DFT results

When GeN2Ti3 [#194] is calculated with r²SCAN, the formation energy is -1.50 eV/atom.

We ran r²SCAN on AlNTi2 [#194] and found that its formation energy is -1.29 eV/atom.

We ran r2SCANh on Cs4TlZr7Ti4Nb7O42 [P1] and found that its formation energy is -3.12 eV/atom.

We ran r²SCAN on BeCs8O16Ti4Zn3 [#5] and found that its formation energy is -2.44 eV/atom.

When BaO7Si2Ti [#100] is calculated with r²SCAN, the formation energy is -3.22 eV/atom.

We ran r2SCAN+U on Cu2MoO4 [#13] and found that its formation energy is -1.31 eV/atom.

We ran r2SCAN+U on Cu6GeO22Ta6Ti [#148] and found that its formation energy is -2.42 eV/atom.

As measured, Ag2O2 (P21/c) has a formation enthalpy of -5.8 kcal/mol (298 K). We ran r²SCAN on silver(I,III) oxide [#131] and found that its formation energy is -0.15 eV/atom.